Sn/TiN(111) (single adatom, 1 ML NH adsorbed at next-layer N sites) was studied in r2SCAN+rVV10 (remark: an idealized termination), where its distance to the nearest N atom (at its lowest site) equals 2.17 Å, its height above the clean surface's outermost atom (at its lowest site) equals 0.50 Å, its Bader charge (at its lowest site) equals 1.15 e and its magnitude of its Hirshfeld spin moment (at its lowest site) equals 0.00 μB.